NaLiNb2O6 (space group R3), +0.8% biaxial strain in the (11-20) plane
functional: PET-OMAD-S+D3(BJ) (machine-learned potential)
strain energy: 0.984 meV per atom
average in-plane stress (tensile positive): 1.765 GPa